Computed values

the reaction Ru(C<sub>6</sub>H<sub>6</sub>)(chd)* → Ru(cyclo[CCHCHCHCHCH])(chd)* + H* on Ru(0001) precovered with 7.5 CO per nm² (1.59 nm² cell, chd: 1,3-cyclohexadiene) was studied in optB88-vdW//rev-vdW-DF2 (remark: the same calculation in rev-vdW-DF2 missed its lab check on clean surfaces' barriers; any barrier to entering the layer is left out), where its E<sub>TS</sub> − E(gas-phase reactant) equals -0.79 eV.